YNiGe3 (#65) by r2SCAN → magnetic moment per atom 0.00 μ_B/atom